We ran rev-vdW-DF2 on an adatom of H on free-standing monolayer WS2 (2H) under 2% biaxial compression and found that its most stable charge with Fermi level in mid gap is 0.00 e.
We ran r2SCAN+rVV10 on Bi-for-Te substitution in a freestanding 2H-phase MoTe2 monolayer and found that its most stable charge with Fermi level in mid gap is -1 e.
When a single Ta-for-Mo substitution in a freestanding 2H-MoS2 monolayer strained in plane to ε_xx = ε_yy = +4% is calculated with HSE06, the most stable charge with Fermi level in mid gap is -1 e, the highest stable charge is 0.00 e and the lowest stable charge is -1 e.
When interstitial Cu inside the layer of free-standing monolayer InSe is calculated with HSE06 (remark: a charge is only barely stable), the most stable charge with Fermi level in mid gap is 1 e, the highest stable charge is 1 e and the lowest stable charge is -1 e.
We ran r2SCAN+rVV10 on NH2 on Se's site in free-standing monolayer 2H-WSe2 and found that its most stable charge with Fermi level in mid gap is 1 e.
We ran HSE06 on freestanding monolayer h-BN with P substituted at the N site and found that its most stable charge with Fermi level in mid gap is 0.00 e and its only stable charge is 0.00 e.
When adsorbed Ni atom (Ni_ad) on free-standing monolayer 1T-ZrS2 is calculated with HSE06, the most stable charge with Fermi level in mid gap is 1 e, the highest stable charge is 2 e and the lowest stable charge is 0.00 e.
We ran rev-vdW-DF2 on interstitial H inside the layer in free-standing monolayer 2H-MoSe2 and found that its most stable charge with Fermi level in mid gap is 1 e.
When the V_Hf center (V = vanadium) in free-standing monolayer HfS2 (1T polytype) is calculated with HSE06, the most stable charge with Fermi level in mid gap is -1 e, the highest stable charge is 0.00 e and the lowest stable charge is -1 e.
We ran r2SCAN+rVV10 on Se monovacancy in a free-standing GaSe monolayer and found that its most stable charge with Fermi level in mid gap is 0.00 e.
When N_Cl in free-standing monolayer β-ZrNCl is calculated with r2SCAN+rVV10, the most stable charge with Fermi level in mid gap is 0.00 e.
When Cd on Sn's site in free-standing monolayer 1T-SnSe2 is calculated with HSE06 (remark: a charge is only barely stable), the most stable charge with Fermi level in mid gap is 0.00 e, the highest stable charge is 2 e and the lowest stable charge is -2 e.
When N_Se in free-standing puckered monolayer SnSe is calculated with rev-vdW-DF2, the most stable charge with Fermi level in mid gap is -1 e.
We ran r2SCAN+rVV10 on C on Se's site in free-standing monolayer PdSe2 (pentagonal) and found that its most stable charge with Fermi level in mid gap is 0.00 e.
We ran dielectric-dependent range-separated hybrid r2SCAN on In on Bi's site in free-standing monolayer BiOCl and found that its most stable charge with Fermi level in mid gap is 0.00 e, its highest stable charge is 2 e and its lowest stable charge is -2 e.
We ran rev-vdW-DF2 on O2 occupying one S site in an unsupported 1T-phase SnS2 monolayer and found that its most stable charge with Fermi level in mid gap is 0.00 e.